Compound	System	Functional	Remark	O 1s binding energy shift in the initial-state approximation, relative to the O mean in the pristine film [eV]	O 1s binding energy shift without final-state effects, relative to the same atom in the absence of the defect [eV]
a-InGaZnO (In:Ga:Zn = 3:1:1)	O atom (bonded to 3 In; 2.37 Å from the defect) at interstitial H (charge -1; as a hydroxyl; nearest metals Ga at 2.3 Å, In at 2.5 Å, In at 2.5 Å, In at 2.8 Å and Ga at 2.9 Å)	r²SCAN	not checked against measurements; a learned potential made the glass; it may ionize in a larger cell; metals trap two of the electrons, and in HSE06 such forms are almost never as stable as charge +1; includes a lasting rearrangement of the glass; without the cell's charged background, about 0.2 eV higher per unit of positive charge; with the core hole its sign may differ	-0.59	-0.31